C12H26N2O10 [P-1, no. 2] was studied in r2SCAN with spin–orbit coupling, where its r2SCAN gap with the coupling equals 5.14 eV. Within r2SCAN with spin–orbit coupling, C7H7N5O2S [P-1, no. 2] is found to have a r2SCAN gap with the coupling of 3.92 eV. cesium lithium lanthanum fluoride (Cs2LiLaF6) [Fm-3m, no. 225] was studied in r2SCAN with spin–orbit coupling, where its r2SCAN gap with the coupling equals 7.34 eV. Within r2SCAN with spin–orbit coupling, AgNaP2O6 [C2/c, no. 15] is found to have a r2SCAN gap with the coupling of 3.18 eV.